ZrW2Mo3N6 (space group P312) was studied in MACE-MPA-0 (machine-learned potential), where its bulk modulus equals 371 GPa.
Within GGA-PBEsol, BaH2TeO2F4 (space group Pmn21) is found to have a bulk modulus of 41 GPa.